Within rMGGAC, Au6Si2O7 (space group P2/c) is found to have an electronic DOS in a window of about ±0.4 eV centered on the Fermi energy of 0.146 states/eV per atom.

Within DFT (r2SCAN), Zr3Ti2Si3 (space group Cmcm) is found to have an electronic DOS in a window of about ±0.4 eV centered on the Fermi energy of 0.785 states/eV per atom.

Within DFT (r2SCAN), VZn7 (space group Fm-3m) is found to have an electronic DOS in a window of about ±0.4 eV centered on the Fermi energy of 0.319 states/eV per atom.

Within DFT (PBEsol), PdNi6Ag2In3 (space group P3m1) (on the lattice of PdNi6Cu2In3) is found to have an electronic DOS in a window of about ±0.4 eV centered on the Fermi energy of 0.760 states/eV per atom.